1. clean β-Si₃N₄(0001) surface, surface Si atom (bonded to 3 N, and to Cl of the adsorbate; 0.3 Å below the adsorbate-free surface's top heavy atom; Si-N 1.70 to 1.76 Å, Si-adsorbate Cl 2.08 Å; one of 2 alike) beside intact adsorbed Si2Cl6, coverage 0.67 per nm²: r2SCAN ΔSCF on r2SCAN+rVV10 geometries (remark: its lab check passed, but had no case like this; the surface is metastable, as it has a lower form; partly dissociated, with a bond stretched by over 18%; at best metastable, as a reacted form is lower) core-level Si 2p3/2 binding energy (from the vacuum level of the adsorbate-free surface, calibrated to one measured line) 107.85 eV, core-level Si 2p3/2 binding-energy shift (relative to the substrate's own line) 1.04 eV, initial-state part of the Si 2p3/2 shift (relative to the substrate's own line) 1.10 eV, final-state (screening) part of the Si 2p3/2 shift (relative to the substrate's own line) -0.06 eV
2. aqueous [MoO(C3H2O4)(OH)(H2O)2], distorted octahedral, doublet, ligand bound by 2 carboxyl O; ligand, in any protonation state: malonate: B3LYP-D4/C-PCM with no outer waters O-H bond length of the most positive H 0.974 Å, zero-point energy 315.4 kJ/mol, coordination number of Mo 6
3. MoO2Cl adsorbed on Si-terminated Mo3Si(110) precovered with 17.7 Si per nm², 1.35 nm² cell: rev-vdW-DF2 (remark: the search may have missed a lower arrangement of the layer) net Bader charge on the adsorbate -2.46 e, work function change on adsorption 0.54 eV, highest harmonic wavenumber of the adsorbate 716 cm-1
4. AlAs [F4̄3m, no. 216], Al vacancy at the As-core 90° Shockley partial, Burgers vector 1/6⟨112⟩, line along ⟨110⟩, glide plane (111), core structure: glide set, with the double-period reconstruction, one defect per 16.1 Å of line: r2SCAN meta-GGA (remark: this method missed its lab check in Si; includes the potential of a charged line, which depends on the cell) binding energy to the dislocation (positive if they attract, Fermi level 0.78 eV above the valence band) 1.76 eV, binding energy to the dislocation (positive if they attract, Fermi level 1.18 eV above the valence band) 2.23 eV
5. amorphous In-Zn oxide (In:Zn = 1:5), O atom (bonded to 2 In and 2 Zn; 3.70 Å from the defect) at an O vacancy (charge +2; the missing O was bonded to 4 Zn; nearest metals Zn at 1.9 Å, Zn at 1.9 Å, Zn at 2.1 Å, Zn at 2.3 Å and Zn at 3.4 Å): LAK on r2SCAN geometries (remark: such values missed their lab check; a learned potential made the glass; includes a lasting rearrangement of the glass) quadrupole coupling C_Q of ¹⁷O -2.37 MHz
6. α-cristobalite SiO₂(101) surface with 4.9 single silanol groups per nm², band of the skeletal bend at CH bonded to two C and Ir (mixed with the antisymmetric Ir-C stretch of CH bonded to two C and Ir; the 2nd highest in wavenumber of 4 such; 2 modes per cell) at the reacting site after the step O-H* + Ir(MeCp)(chd) → O-Ir(chd)* + MeCpH (chd = 1,3-cyclohexadiene), 1.6 nm² cell: GGA-PBEsol (remark: such values missed their lab check in r2SCAN+rVV10; the product may have lower forms; less sure, as it couples to atoms that were held) harmonic wavenumber (intensity-weighted mean) 609 cm-1
7. Li diffusion in bulk fcc Rh: GGA-PBEsol (remark: the same calculation in r2SCAN missed its lab check) energy of the substitutional Li above the most stable state of Li there 0.00 eV, energy of the pair of substitutional Li and a vacancy on Rh sites above the most stable state of Li there 2.03 eV, energy of the Li interstitial or interstitialcy above the most stable state of Li there 3.23 eV
8. RuO₄ on clean β-Ga₂O₃(010), coverage 0.73 per nm², intact: r2SCAN+rVV10 (remark: the gap nearly closes, so it's sensitive to the cell and method; the surface is metastable, as it has a lower form) deformation energy of the surface 0.83 eV, deformation energy of the adsorbate 1.20 eV, interaction energy of the deformed adsorbate and surface -3.94 eV, nonlocal dispersion term of the adsorption energy -0.34 eV, zero-point energy change on adsorption 0.02 eV, highest harmonic wavenumber of the adsorbate 959 cm-1